formula	system	theory	remark	log10 of the net rate per site in s⁻¹, ignoring competing reactions (150 °C)	log10 of the net rate per site in s⁻¹, ignoring competing reactions (250 °C)	log10 of the net rate per site in s⁻¹, ignoring competing reactions (350 °C)
amorphous HfO2 with 6.7 OH per nm²	reaction [C4H9S]* + Hf(NO3)4 → NO3* + [C4H9S]Hf(NO3)3 at a full inhibitor layer of butanethiol (bound by BuSH + OH* → C4H9S* + H2O; 3.3 per nm²), less one molecule per cell,, 1.19 nm² cell, gas at 10 Pa	transition-state theory on optB88-vdW//r²SCAN+rVV10	not checked against measurements; no saddle was found; one patch of a glass that a learned potential made; the products lie above the transition state; with estimated vibrations	-11.5	-5.4	-2.7
non-crystalline SiO2 with 4.1 surface OH groups per square nanometer	reaction [C6H5O3P]H* + HfCl4 → [C6H5O3P]HfCl3* + HCl at a full inhibitor layer of phenylphosphonic acid (bound by PhPO3H2 + OH* → PC6H6O3* + H2O; 3.4 per nm²), less one molecule per cell,, 1.45 nm² cell, gas at 10 Pa	transition-state theory on HSE06-D3(BJ)//r²SCAN+rVV10	not checked against measurements; from a constrained structure, not a true saddle; one patch of a glass that a learned potential made; the constraint may raise the top; the products lie above the transition state; the slab has a lower form; with estimated vibrations	4.1	4.1	4.1